DFT results

MoN [Pnma], Au on Mo's site | optB86b-vdW on r2SCAN geometries (remark: not checked against measurements; the perfect host can distort, which makes this less sure) | dissolution energy of Au with elemental bulk Au and Mo as reference states 4.84 eV
ditantalum carbide [P3̄m1], rhodium at the tantalum position (Rh_Ta), element-rich limits at μi = μi(pure element) or where a vacancy formation energy reaches zero, other compounds neglected | PBEsol on r2SCAN geometries (remark: not checked against measurements) | Rh impurity formation energy in the Ta-rich limit, referenced to bulk Rh 1.78 eV | Rh impurity formation energy in the C-rich limit, referenced to bulk Rh 0.78 eV
WN [Pm-3m], interstitial Be | DFT-r2SCAN (remark: not checked against measurements) | solution energy of Be relative to bulk Be -1.05 eV
hafnium diboride [P6/mmm], cobalt at the hafnium position (Co_Hf) | PBEsol on r2SCAN geometries (remark: not checked against measurements; may not be converged with the cell's size) | dissolution energy of Co with elemental bulk Co and Hf as reference states 4.73 eV
osmium [P6₃/mmc], nitrogen interstitial defect (Nᵢ), preferred site, N with 4 Os nearest neighbors, NH₃ as N source and H₂ as by-product | RPBE on rescaled r2SCAN geometries (remark: the same calculation in r2SCAN missed its lab check on heats of solution) | heat of solution without zero-point correction 4.30 eV | energy of dissolution (r2SCAN ZPVE included) 3.94 eV
Ni₂Al₃ [P3̄m1], osmium at the aluminum position (Os_Al), lowest-energy inequivalent site, rich limits bounded by the elemental phases or spontaneous vacancy formation, competing compounds not considered | DFT-r2SCAN (remark: not checked against measurements) | Os impurity formation energy in the Ni-rich limit, referenced to bulk Os 1.38 eV | Os impurity formation energy in the Al-rich limit, referenced to bulk Os 2.44 eV
trimolybdenum silicide [Pm3̄n], V_Si–Cl complex, Cl coordinated by 12 Mo, vacancy formation energy included, Cl from HCl releasing H₂, removed Si referenced to elemental Si | r2SCAN+rVV10 on rescaled r2SCAN geometries (remark: not checked against measurements) | heat of solution without zero-point correction 5.97 eV | energy of dissolution (r2SCAN ZPVE included) 5.95 eV
TiTaN2 [I41/amd], interstitial Zn, an ordered alloy | DFT-r2SCAN (remark: not checked against measurements) | solution energy of Zn relative to bulk Zn 8.63 eV
Ti5Si3 [P63/mcm], Ge on Si's site, rich limits set by the pure elements or spontaneous vacancies, ignoring other compounds | PBEsol on r2SCAN geometries (remark: not checked against measurements) | Ge impurity formation energy in the Ti-rich limit, referenced to bulk Ge -2.07 eV | Ge impurity formation energy in the Si-rich limit, referenced to bulk Ge 0.17 eV
Ta₅N₆ [P6₃/mcm], iridium interstitial defect (Irᵢ) | DFT-r2SCAN (remark: not checked against measurements; the ideal crystal is unstable in this method) | solution energy of Ir relative to bulk Ir 5.40 eV
MgSiO₃ (amorphous), one Ne atom, at the minimum-energy site of one simulation cell, centre 2.7 Å from the closest atom of the guest-free glass, closest contact Ne···O = 2.83 Å | r2SCAN on r2SCAN+rVV10 geometries (remark: not checked against measurements; a learned potential made the glass; bonds of the glass change; counted from a lower form of the glass) | E_sol (vs. free gas, < 0 if bound) -0.03 eV
Ni interstitial in a-HfSiO₄, q = +1, midgap Fermi level, mean over the most stable site in each supercell | DD-PBE0 on r2SCAN geometries (remark: not checked against measurements; a learned potential made the glass) | incorporation energy relative to an isolated Ni atom -3.27 eV
hafnium metal [P6₃/mmc], vanadium on a lattice site | RPBE on r2SCAN geometries (remark: not checked against measurements) | solution energy of V relative to bulk V 0.90 eV
tungsten hemicarbide [P3̄1m], beryllium at the carbon position (Be_C), most stable of the symmetry-inequivalent sites | optB86b-vdW on r2SCAN geometries (remark: not checked against measurements) | solution energy of Be relative to bulk Be and diamond 1.65 eV
RuTi [Pm-3m], Zr on Ru's site, rich limits set by the pure elements or spontaneous vacancies, ignoring other compounds | DFT-r2SCAN (remark: not checked against measurements; may not be converged with the cell's size) | Zr impurity formation energy in the Ru-rich limit, referenced to bulk Zr 3.14 eV | Zr impurity formation energy in the Ti-rich limit, referenced to bulk Zr 1.45 eV
tantalum disilicide [P6₂22], scandium at the silicon position (Sc_Si) | DFT-r2SCAN (remark: not checked against measurements) | dissolution energy of Sc with elemental bulk Sc and Si as reference states 1.32 eV
nickel disilicide [Fm3̄m], beryllium at the silicon position (Be_Si), element-rich limits at μi = μi(pure element) or where a vacancy formation energy reaches zero, other compounds neglected | RPBE on r2SCAN geometries (remark: not checked against measurements) | Be impurity formation energy in the Ni-rich limit, referenced to bulk Be -0.91 eV | Be impurity formation energy in the Si-rich limit, referenced to bulk Be -0.44 eV
SnO₂ (amorphous), one N2 molecule, at the minimum-energy site of one simulation cell, centre 2.63 Å from the closest atom of the guest-free glass, closest contact N···O = 2.61 Å | r2SCAN on r2SCAN+rVV10 geometries (remark: not checked against measurements; a learned potential made the glass; for the intact gas, which may also react with the glass) | E_sol (vs. free gas, < 0 if bound) 0.30 eV
an extra La atom in silicon-rich hydrogenated amorphous silicon nitride (SiN:H) with 13% H, charge +2, Fermi level at mid-gap, mean over cells' lowest sites | PBEsol on r2SCAN geometries (remark: not checked against measurements; the glass is a bond-switching model; charge or spin leaves the guest in some cells) | solution energy referenced to bulk La -0.21 eV | incorporation energy relative to an isolated La atom -4.95 eV
iridium(IV) oxide [P4₂/mnm], molybdenum interstitial defect (Moᵢ) | RPBE on r2SCAN geometries (remark: not checked against measurements) | solution energy of Mo relative to bulk Mo 2.50 eV
La interstitial in a-La₂Si₂O₇, q = +3, midgap Fermi level, mean over the most stable site in each supercell | PBEsol on r2SCAN geometries (remark: not checked against measurements; a learned potential made the glass) | solution energy referenced to bulk La -4.50 eV | incorporation energy relative to an isolated La atom -9.25 eV
an extra Pt atom in amorphous Al2O3, charge +1, Fermi level at mid-gap, mean over cells' lowest sites | r2SCAN+rVV10 on r2SCAN geometries (remark: not checked against measurements; a learned potential made the glass) | solution energy referenced to bulk Pt 3.38 eV | incorporation energy relative to an isolated Pt atom -2.73 eV
La interstitial in a-Ru₇₀Ta₃₀, largest-void insertion with ionic relaxation, mean of the per-site values | RPBE on r2SCAN geometries (remark: not checked against measurements; a learned potential made the glass) | solution energy referenced to bulk La 1.04 eV | E_sol at the saddle point of the easiest hop, referenced to bulk La 3.29 eV
one excess Fe atom in hydrogenated a-SiN at 20 at.% H, q = -1, midgap Fermi level, mean over the most stable site in each supercell | DD-PBE0 on r2SCAN geometries (remark: not checked against measurements; the glass is a bond-switching model; the glass settled further in some cells; this method may prefer other sites) | incorporation energy relative to an isolated Fe atom -1.29 eV
tantalum(IV) carbide [Fm3̄m], palladium interstitial defect (Pdᵢ) | RPBE on r2SCAN geometries (remark: not checked against measurements; it pushes an atom of C off its site) | solution energy of Pd relative to bulk Pd 8.29 eV
niobium trialuminide [I4/mmm], helium interstitial defect (Heᵢ), preferred site, He with 5 neighboring Al, referenced to gas-phase He | DFT-r2SCAN (remark: not checked against measurements) | heat of solution without zero-point correction 3.90 eV | E_sol (with ZPE) 4.01 eV
ScAl [Pm3̄m], tin at the aluminum position (Sn_Al) | PBEsol on r2SCAN geometries (remark: not checked against measurements) | dissolution energy of Sn with elemental bulk Sn and Al as reference states 0.01 eV
Ti3SiC2 [P63/mmc], interstitial In | PBEsol on r2SCAN geometries (remark: not checked against measurements; it pushes an atom of Si off its site) | solution energy of In relative to bulk In 1.89 eV
WSi2 [I4/mmm], Ca on W's site | RPBE on r2SCAN geometries (remark: not checked against measurements; may not be converged with the cell's size) | dissolution energy of Ca with elemental bulk Ca and W as reference states 3.72 eV
hafnium(IV) carbide [Fm3̄m], rhodium at the carbon position (Rh_C), element-rich limits at μi = μi(pure element) or where a vacancy formation energy reaches zero, other compounds neglected | optB86b-vdW on r2SCAN geometries (remark: not checked against measurements) | Rh impurity formation energy in the Hf-rich limit, referenced to bulk Rh 3.46 eV | Rh impurity formation energy in the C-rich limit, referenced to bulk Rh 4.88 eV
Ru₂Al₃ [I4/mmm], potassium at the aluminum position (K_Al), lowest-energy inequivalent site, rich limits bounded by the elemental phases or spontaneous vacancy formation, competing compounds not considered | RPBE on r2SCAN geometries (remark: not checked against measurements) | K impurity formation energy in the Ru-rich limit, referenced to bulk K 5.58 eV | K impurity formation energy in the Al-rich limit, referenced to bulk K 6.70 eV
Ag interstitial in a-La₂Si₂O₇, in the 0 charge state, mean over the most stable site of each cell | PBEsol on r2SCAN geometries (remark: not checked against measurements; a learned potential made the glass; the glass settled further in some cells) | solution energy referenced to bulk Ag 2.60 eV | incorporation energy relative to an isolated Ag atom -0.49 eV